Simulation summary

Crystal; Symmetry; System; Functional; Remark; Result
FeGeO2; P4/nmm; -; r2SCAN+rVV10; not the ground state; "DOS near EF (about ±0.2 eV) 0.058 states/eV per atom; spin polarisation in the vicinity of the Fermi level -79.81 %; maximum local spin moment 3.639 μB"
orthorhombic Nb2W2CN2; Imm2; -; HSE06; -; DOS near EF (about ±0.2 eV) 0.258 states/eV per atom
tetragonal MgScAl6; P4/mmm; +0.5% (001) biaxial strain; MS-B86bl; -; "DOS near EF (about ±0.2 eV) 0.411 states/eV per atom; ΔE vs. the undeformed cell 1.100 meV atom⁻¹; average of the two in-plane principal stresses (tension taken as positive) 0.876 GPa"
rhombohedral Sc2YB2N5; R3m; pressurized to 1.5 GPa; optB88-vdW; -; DOS near EF (about ±0.2 eV) 0.470 states/eV per atom
CeSeF; P63/mmc; on the lattice of CeSF; LDA; -; "DOS near EF (about ±0.2 eV) 3.457 states/eV per atom; spin polarisation in the vicinity of the Fermi level 90.47 %; maximum local spin moment 0.864 μB"
rhombohedral BaMgAgGa; R3m; +3.6% axial strain along [0001] at fixed cross-section; LDA; -; "DOS near EF (about ±0.2 eV) 0.650 states/eV per atom; ⟨vF⟩ 3.699 10⁵ m/s"
orthorhombic Hg3AlSn4; Cmmm; -; MS-PBEl; doubtful; DOS near EF (about ±0.2 eV) 0.465 states/eV per atom
orthorhombic TaNiSi3; Cmmm; keeping the HfNiSi3 lattice; r2SCAN; -; DOS near EF (about ±0.2 eV) 0.461 states/eV per atom
rhombohedral LuBiO2; R-3m; -1.5% uniaxial strain parallel to [0001]; PBEsol; -; "DOS near EF (about ±0.2 eV) 0.130 states/eV per atom; ΔE vs. the undeformed cell 3.109 meV atom⁻¹; σ (uniaxial, tension positive) -3.668 GPa"
trigonal Ag4CuIn3; P3m1; -; r2SCAN; -; DOS near EF (about ±0.2 eV) 0.269 states/eV per atom
orthorhombic Ti5Hf; Amm2; -; PBEsol; -; DOS near EF (about ±0.2 eV) 1.154 states/eV per atom
tetragonal YSc2As3; I4/mmm; -; HSE06; -; DOS near EF (about ±0.2 eV) 0.068 states/eV per atom
orthorhombic VCu2; Immm; -; BEEF-vdW; -; "DOS near EF (about ±0.2 eV) 0.797 states/eV per atom; ⟨vF⟩ 2.532 10⁵ m/s"
A15 Mo3Pt; -; pressurized to 5 GPa; LDA (VWN); -; DOS near EF (about ±0.2 eV) 1.026 states/eV per atom
TiAl2; Pmmn; -; PBEsol; -; DOS near EF (about ±0.2 eV) 0.718 states/eV per atom
EuCo4P3; P4/mmm; +2% biaxial strain in the (001) plane; HSE06; -; "DOS near EF (about ±0.2 eV) 0.270 states/eV per atom; spin polarisation in the vicinity of the Fermi level 11.88 %; maximum local spin moment 6.883 μB; ΔE vs. the undeformed cell 10.76 meV atom⁻¹; average of the two in-plane principal stresses (tension taken as positive) 6.401 GPa"